formula	space group	method	ΔEf [eV per atom]
AuHg2AlSe4	I-42m	DFT-PBEsol	-0.32
V2TiWS8	Pmm2	r2SCAN+D3(BJ)	-1.13